Calculated properties

Within HSE06, a Hf_Al-Si_Al pair in α-aluminum(III) oxide (charge +1, spin 1/2, about C3 symmetry, nucleus: Al with 6 O at 1.81 to 2.01 Å, 3.8 Å from the atom with the most spin, mean of 3 alike) (remark: this charge is never the stable one; the isotropic part lacks core polarization) is found to have a smallest-magnitude principal value of the ²⁷Al hyperfine tensor of 8.23 MHz, a ²⁷Al principal hyperfine constant Aii (middle in magnitude) of 8.69 MHz and a ²⁷Al principal hyperfine constant Aii (largest in magnitude) of 11.2 MHz.

An Y_Al-N_i pair in 2H-aluminium nitride (charge +1, spin 1, about C1 symmetry, nucleus: Al with 4 N at 1.84 to 1.88 Å, 2.75 Å from the atom with the most spin) was studied in HSE06 (remark: the isotropic part lacks core polarization), where its smallest-magnitude principal value of the ²⁷Al hyperfine tensor equals 23.4 MHz, its ²⁷Al principal hyperfine constant Aii (middle in magnitude) equals 23.8 MHz and its ²⁷Al principal hyperfine constant Aii (largest in magnitude) equals 39.3 MHz.